In2GaPAs2 [I-4m2] / r2SCAN+D3(BJ) / directional harmonic mean hole mass ⟨1/m_h*⟩⁻¹ 0.103 m0